{"compound": "rock-salt CaO with 4 Sr for Ca in 16 formula units", "system": "one quasi-random cell, stress-free", "method": "HSE06 on r2SCAN+rVV10 geometries", "remark": "not checked against measurements", "energy relative to 0.75 rock-salt CaO + 0.25 rock-salt SrO [meV per formula unit]": 51.3}